Calculated properties

1. an antiparallel bilayer of CdI2-type CaCl2 on InSe in AbbA CbA stacking, sites lettered from the bottom, anions in capitals, strained to a common lattice: optB86b-vdW (remark: not checked against measurements; sensitive to the choice of valence shells) stacking energy relative to AbbA BaC 3.77 meV per unit cell, vertical separation between the closest atomic planes of neighboring layers 3.041 Å